Simulation summary

- TiO2-II (Pbcn), -0.5% biaxial strain in the (001) plane: PBEsol+DMFT largest paramagnetic-state d-shell local moment at long times 0.000 Bohr magnetons, max. instantaneous d moment 1.155 Bohr magnetons
- CuAlS2 (P-4m2), external pressure of 9 GPa: GGA-PBEsol (remark: doubtful: two programs disagree under PBEsol) phonon thermal conductivity along the c-axis at 300 K 6.863 W m⁻¹ K⁻¹